Simulation summary

1. initially bare Mo(110), then modified (added F: 7.2 per nm²), recoil ejection of MoF from the surface, kick along the outward normal to the group MoF as a whole with ligands that it shared with its neighbours, which has 10 Mo-Mo, 1 Mo-F and 2 F-Mo bonds to the surface and whose Mo lies 1.40 Å below the highest atom, 0.84 nm² cell at 0 K: r²SCAN mean Mo-Mo anchoring bond length, pre-kick 2.89 Å, length of the Mo-F bond anchoring it to the surface prior to recoil 2.35 Å, ⟨d(F-Mo)⟩ to the surface before the kick 2.23 Å, pre-kick Mo-F bond length in the group 2.34 Å, Q_Bader(group) before recoil -0.37 e, Bader effective charge of the struck molybdenum atom before momentum transfer 0.35 e